Simulation summary

With PBE0-D3(BJ)//ωB97X-D3(BJ), we obtain for gaseous Ir(allyl)(CO) (name: (allyl)(carbonyl)iridium) (remark: not checked against measurements) an IP_vert of 7.59 eV, a first adiabatic ionization energy of 7.45 eV, an electron affinity at the fixed neutral geometry of 1.01 eV, an adiabatic electron affinity (AEA) of 1.22 eV and a vertical detachment energy of the anion of 1.35 eV. With ωB97M-V//ωB97X-D3(BJ), we obtain for gaseous GeF3 (name: trifluorogermyl radical) (remark: not checked against measurements) an IP_vert of 11.49 eV, a first adiabatic ionization energy of 10.12 eV, an electron affinity at the fixed neutral geometry of 2.99 eV, an adiabatic electron affinity (AEA) of 3.81 eV and a vertical detachment energy of the anion of 4.43 eV. Calculations on gaseous TiOCl (name: chlorooxotitanium) with CCSD(T)//ωB97X-D3(BJ) (remark: not checked against measurements) yield an IP_vert of 8.33 eV, a first adiabatic ionization energy of 7.83 eV, an electron affinity at the fixed neutral geometry of 1.42 eV, an adiabatic electron affinity (AEA) of 1.55 eV and a vertical detachment energy of the anion of 1.58 eV. Calculations on gaseous CH2SiH3 (name: silylmethyl radical) with CCSD(T)//ωB97X-D3(BJ) (remark: not checked against measurements) yield an IP_vert of 9.39 eV, a first adiabatic ionization energy (cation relaxes to a rearranged structure) of 6.99 eV, an electron affinity at the fixed neutral geometry of 0.73 eV and a vertical detachment energy of the anion of 1.31 eV.